Calculated properties

1. trigonal MgLaAg₂Zn₂ (P-3m1, no. 164): hybrid DFT (HSE06) density of states within about 0.2 eV of the Fermi level 0.571 states/eV per atom
2. hexagonal CaAu₅ (P6/mmm, no. 191): MS-B86bl density of states within about 0.2 eV of the Fermi level 0.313 states/eV per atom
3. cubic ZrCu₂Zn (Fm-3m, no. 225): SOGGA density of states within about 0.2 eV of the Fermi level 0.332 states/eV per atom, mean Fermi velocity 5.605 10⁵ m/s, Drude plasma energy (mean over directions) 4.309 eV, resistivity times mean free path, ρλ (mean over directions) 15.46 10⁻¹⁶ Ω m²
4. SrMg2Cu (R3m), on the lattice of SrMg2Pt: v2-sregTM density of states within about 0.2 eV of the Fermi level 0.665 states/eV per atom, mean Fermi velocity 5.519 10⁵ m/s